DFT results

Compound	System	Functional	Remark	Result
elementary step BHCl* + * → BCl* + H* on Ir(111)	-	optB88-vdW//rev-vdW-DF2	not checked against measurements	ΔE of reaction with adsorbates at infinite separation -0.96 eV
amorphous SiCN:H with a hydrogen content of 39 at.% (simulation cell Si₃₆N₂₂C₂₈H₅₄)	reaction Si-C + HBr → Si-Br + H-C of one molecule with one Si-C bond, at one 1.89 Å bond picked for a low transition state, with the attacked Si bonded to 1 H, 2 N and 1 C, and the leaving C to 1 H and 3 Si at angles of 99°, 112° and 124° to the bond	r²SCAN on r²SCAN+rVV10 geometries	the same calculation in r2SCAN+rVV10 missed its lab check on reaction energies; the glass is a bond-switching model	energy change on reaction, starting from the free gas and the gas-free glass (negative when favoured) -0.48 eV
native cobalt oxide, modelled as wurtzite CoO(0001) with 5.7 bridging OH/nm²	reaction Ru(tmm)(CO)3 → C7H5O3Ru* + H* (by C-H scission, and then H2O leaves to the gas; Ru(tmm)(CO)3 = tricarbonyl(trimethylenemethane)ruthenium) at a full inhibitor layer of acetylacetone (enol) (bound by Hacac + OH* → C5H7O2* + H2O; 2.8 per nm²), less one molecule per cell,, 1.40 nm² of surface per supercell	optB88-vdW//r²SCAN+rVV10	not checked against measurements; other bonds change too; this method nearly closes the oxide's gap	ΔE_rxn (separated reactants → adsorbed products) -0.23 eV; E(separated products) − E(separated reactants) 0.51 eV
dissociation of adsorbed CHC into adsorbed C2 and an adsorbed H atom on Si-terminated MnP-type RhSi(011) (axes b < a < c)	-	RPBE//rev-vdW-DF2	not checked against measurements	ΔE of reaction with adsorbates at infinite separation 0.87 eV
the reaction MoO2Cl2* + Si* → MoO2Cl* + SiCl* on Mo(110) precovered with 16.9 Si per nm²	1.12 nm² cell	rev-vdW-DF2	this method puts whole depositions too far uphill; the surface itself rearranges; the layer rearranges into a higher form than its reference, and a lower one may exist; a ligand has nearly left the adsorbed molecule	ΔE of reaction with adsorbates at infinite separation -0.98 eV
a-MoO₃ with 4.1 OH/nm² (Mo native oxide model)	reaction O-H* + HfCl4 → O-HfCl3* + HCl at a full inhibitor layer of acetic acid (bound by AcOH + OH* → C2H3O2* + H2O; 4.1 per nm²), less one molecule per cell,, 1.46 nm² of surface per supercell	ωB97M-V//r²SCAN+rVV10	not checked against measurements; a structure isn't fully relaxed; one patch of a glass that a learned potential made; the reference layer relaxed to a lower form	E(separated products) − E(separated reactants) -0.87 eV
hydroxylated anatase TiO₂(001), OH_t density = 4.7 nm⁻² (t = terminal)	reaction O-H* + (O)2Ti(OiPr)2* → (O)3Ti(OiPr)* + iPrOH (later ligand exchange; following O-H* + Ti(OiPr)4 → O-Ti(OiPr)3* + iPrOH and then O-H* + O-Ti(OiPr)3* → (O)2Ti(OiPr)2* + iPrOH; the grafted Ti is bonded to two O of the surface), slab model with a 1.28 nm² lateral cell	ωB97M-V//r²SCAN+rVV10	not checked against measurements; may be largely strain	net reaction energy to the desorbed, separated products 1.02 eV; pre-desorption reaction energy (to adsorbed products) 0.37 eV; ΔE_des of the gaseous product 0.65 eV
hydroxylated m-HfO₂(1̄11) (2.3 terminal OH nm⁻², 2.3 bridging OH nm⁻²)	reaction O-Hf(NEtMe)3* → O-Hf(NEtMe)(NMeCHMe)* + HNEtMe (hydrogen transfer between ligands; following O-H* + Hf(NEtMe)4 → O-Hf(NEtMe)3* + HNEtMe; the grafted Hf is bonded to two O of the surface), slab model with a 1.31 nm² lateral cell	ωB97M-V//r²SCAN+rVV10	not checked against measurements	net reaction energy to the desorbed, separated products 2.42 eV; energy change of reaction to the separated products at the most favorable site identified 2.29 eV; pre-desorption reaction energy (to adsorbed products) 1.13 eV; ΔE_des of the gaseous product 1.29 eV
amorphous WO₃ with 4.1 OH/nm² (model of the native oxide on W)	reaction O-H* + Ru(EtCp)(NC4H4) → O-Ru(NC4H4)* + EtCpH (Ru(EtCp)(NC4H4) = (ethylcyclopentadienyl)(pyrrolyl)ruthenium), 1.46 nm² of surface per supercell	r²SCAN+rVV10	not checked against measurements; one patch of a glass that a learned potential made	ΔE_rxn (separated reactants → adsorbed products) -0.31 eV; E(separated products) − E(separated reactants) 1.13 eV; gaseous product desorption energy 1.45 eV
TaHBr₄* + H* → TaBr₄* + H₂* on Al-terminated Al₃Ta(110)	-	optB88-vdW//rev-vdW-DF2	this method puts whole depositions too far uphill	ΔE of reaction with adsorbates at infinite separation -0.14 eV
elementary step CH₃CCH* + * → CH₃CC* + H* on Cu(111)	-	optB88-vdW//rev-vdW-DF2	not checked against measurements	ΔE of reaction with adsorbates at infinite separation 0.43 eV
the reaction C2H4* → CH2CH* + H* on Mo/N-terminated β-Mo2N(001)	-	optB88-vdW//rev-vdW-DF2	not checked against measurements	ΔE of reaction with adsorbates at infinite separation 0.06 eV
amorphous Al₂O₃ with 7.2 OH/nm²	reaction O-H* + MoF6 → O-MoF5* + HF at a full inhibitor layer of acetic acid (bound by AcOH + OH* → C2H3O2* + H2O; 5.4 per nm²), 1.11 nm² of surface per supercell	r²SCAN+rVV10	not checked against measurements; one patch of a glass that a learned potential made; the reference layer relaxed to a lower form; the slab has a lower form	E(separated products) − E(separated reactants) 2.08 eV
amorphous GeS2	reaction Ge-S + HF → Ge-F + H-S of one molecule with one Ge-S bond, at one 2.35 Å bond picked for a low transition state, with the attacked Ge bonded to 2 S, and the leaving S to 2 Ge at an angle of 83° to the bond	PBE0-D3(BJ) on r²SCAN+rVV10 geometries	the same calculation in r2SCAN+rVV10 missed its lab check on reaction energies; a learned potential made the glass; the attacked bond doesn't fully break	energy change on reaction, starting from the free gas and the gas-free glass (negative when favoured) -0.36 eV
SiClI(a) → SiCl(a) + I(a) on the (110) face of CsCl-prototype RuSi terminated by both Ru and Si	-	RPBE//rev-vdW-DF2	not checked against measurements	ΔE of reaction with adsorbates at infinite separation -0.28 eV
amorphous InGaZnO₄ with an OH coverage of 6.9 nm⁻²	etch step *Ga + *OH + HF(g) + NH3(g) → *Ga-F + H2O(g) + NH3(g) (HF turning OH into H2O, with NH3 as the proton's relay, with its F going to Ga), periodic surface cell, 1.16 nm² in area	ωB97M-V//r²SCAN+rVV10	not checked against measurements; one patch of a glass that a learned potential made; the product is barely a minimum; the surface is metastable, as it has a lower form	reaction energy before product desorption, relative to the separated reactants -1.60 eV; combined desorption energy of the two gas-phase products 1.26 eV